Calculated properties

Calculations on neutral Hg_Cd (next to 1 S and 3 Se) in Cd2HgS2Se (P3m1) (24-atom cell, from the pure elements) with PBEsol (remark: doubtful: it includes the strain energy of another functional's geometry) yield a formation energy E_f of 0.76 eV.

With PBE, we obtain for neutral N_i in fluorite-type CoSi2 (24-atom cell, Co-rich) (remark: doubtful: it includes the strain energy of another functional's geometry) a formation energy E_f of 1.80 eV.

With PBEsol, we obtain for neutral V_C (site 1 of 2) in Hf7ZrC4N4 (Fmm2) (32-atom cell, from the pure elements) a formation energy E_f of 2.04 eV.

With LDA, we obtain for a neutral Ti-on-Ga antisite in Hf3Ti2Ga3 (P63/mcm) (32-atom cell, from the pure elements) a formation energy E_f of 1.61 eV.

Calculations on neutral V_Li (next to 6 Cl) in Li5Cl4Br (I4/mmm) (50-atom cell, from the pure elements) with r²SCAN yield a formation energy E_f of 5.11 eV.

Calculations on a neutral Co-on-Al antisite in CuCoAl2 (P4/mmm) (32-atom cell, from the pure elements) with optB88-vdW (remark: doubtful: it includes the strain energy of another functional's geometry) yield a formation energy E_f of 0.97 eV.

Calculations on neutral V_N (next to 6 Hf) in Hf2ZrCN2 (P3m1) (24-atom cell, from the pure elements) with PET-OMat-S (machine-learned potential) yield a formation energy E_f of 3.60 eV.

With MACE-MPA-0+D3(BJ) (machine-learned potential), we obtain for neutral Li_i in Cu2InGaO4 (P-3m1) (32-atom cell, from the pure elements) a formation energy E_f of -0.86 eV.

With MACE-MPA-0 (machine-learned potential), we obtain for neutral V_Lu in AuCu3-type LuPd3 (32-atom cell, Pd-rich) a formation energy E_f of 1.35 eV.

Calculations on neutral Pd_Zn in PdZnAl4 (R-3m) (24-atom cell, from the pure elements) with WC (remark: doubtful: it includes the strain energy of another functional's geometry) yield a formation energy E_f of -1.92 eV.

Calculations on neutral V_Si (next to 9 Si, 1 Ti, 1 W and 3 Zr) in ZrTiWSi6 (P2) (36-atom cell, from the pure elements) with PET-OMat-S (machine-learned potential) yield a formation energy E_f of 1.77 eV.

With r²SCAN, we obtain for neutral Y_i in LaYNb2O8 (C2) (24-atom cell, from the pure elements) (remark: doubtful: it includes the strain energy of another functional's geometry) a formation energy E_f of 2.60 eV.

Calculations on neutral V_S in CdHgSSe (R3m) (under -3% of biaxial strain in the (0001) plane (on the ordered crystal's own axes), 28-atom cell, from the pure elements) with TPSS (remark: doubtful: it includes the strain energy of another functional's geometry) yield a formation energy E_f of 0.82 eV.

With PBEsol, we obtain for a neutral N vacancy (next to 2 Ta) in Ta3NbN4O4 (Cm) (36-atom cell, from the pure elements) a formation energy E_f of 3.54 eV.

With r2SCAN+D3(BJ), we obtain for neutral V_Cu (site 1 of 2) in Cu2GeSe3 (Cc) (36-atom cell, from the pure elements) (remark: doubtful: it includes the strain energy of another functional's geometry) a formation energy E_f of 0.36 eV.

With SevenNet-l3i5+D3(BJ) (machine-learned potential), we obtain for neutral Se_i in ZrTiS2Se2 (P3m1) (under -3% of biaxial strain in the (0001) plane, 24-atom cell, from the pure elements) a formation energy E_f of 0.88 eV.

With PBE+D3(BJ), we obtain for neutral Ta_W in TaWS2Se2 (P-6m2) (24-atom cell, from the pure elements) a formation energy E_f of -1.04 eV.

With r²SCAN, we obtain for a neutral O vacancy (next to 2 Ga and 1 Sc) in ScGa3O6 (Cm) (30-atom cell, from the pure elements) (remark: doubtful: it includes the strain energy of another functional's geometry) a formation energy E_f of 5.26 eV.

Calculations on neutral V_N (next to 1 In, 4 Sc and 1 Y) in YScInN3 (I4mm) (30-atom cell, from the pure elements) with vdW-DF-cx (remark: doubtful: it includes the strain energy of another functional's geometry) yield a formation energy E_f of 3.18 eV.

With PBEsol, we obtain for neutral Sb_Zn in Sr3Zn4Sb4 (C2/m) (33-atom cell, from the pure elements) a formation energy E_f of -0.01 eV.

Calculations on neutral V_Th in ThCu2H2 (P6/mmm) (30-atom cell, from the pure elements) with SevenNet-l3i5 (machine-learned potential) yield a formation energy E_f of 3.75 eV.

Calculations on a neutral O vacancy (next to 2 Ge and 1 Sn) in SnGeO4 (Cmmm) (24-atom cell, from the pure elements) with PBEsol yield a formation energy E_f of 3.76 eV.

Calculations on neutral H_i in ZrMoN2 (P-6m2) (32-atom cell, from the pure elements) with LDA (remark: doubtful: it includes the strain energy of another functional's geometry) yield a formation energy E_f of 0.18 eV.

With PBE, we obtain for neutral Al_As (site 1 of 2) in InAl4P3As2 (Cm) (30-atom cell, from the pure elements) (remark: doubtful) a formation energy E_f of 3.59 eV.

Calculations on neutral V_As (site 1 of 2) in Ga4As3Sb (Amm2) (32-atom cell, from the pure elements) with PBEsol (remark: doubtful) yield a formation energy E_f of 2.46 eV.

Calculations on neutral Co_Ni in CoNiSi4 (Pmmn) (24-atom cell, from the pure elements) with PBEsol yield a formation energy E_f of -0.31 eV.

With PBEsol, we obtain for neutral V_Ru in TaRu3 (Pm-3m) (32-atom cell, Ta-rich) a formation energy E_f of 2.35 eV.

With PBEsol, we obtain for neutral V_Ge (next to 2 Si and 2 Sn) in SnSi3Ge4 (I212121) (32-atom cell, from the pure elements) (remark: doubtful) a formation energy E_f of 1.94 eV.

Calculations on a neutral Pb vacancy in MgPb2S2Se (C2/m) (30-atom cell, from the pure elements) with PBE yield a formation energy E_f of 1.92 eV.

With PET-MAD-S 1.6 (machine-learned potential), we obtain for neutral Se_Sn in SnBiSbSe4 (R3m) (28-atom cell, from the pure elements) (remark: doubtful: it includes the strain energy of another functional's geometry) a formation energy E_f of 1.59 eV.

With SevenNet-0 (machine-learned potential), we obtain for a neutral vanadium-on-Co antisite defect in VCoSi (I-4m2) (under -1% of biaxial strain in the (001) plane (on the ordered crystal's own axes), 24-atom cell, from the pure elements) a formation energy E_f of 1.86 eV.

With PBE, we obtain for a neutral H interstitial in LaYTa2O8 (C2) (24-atom cell, from the pure elements) (remark: doubtful: it includes the strain energy of another functional's geometry) a formation energy E_f of 2.08 eV.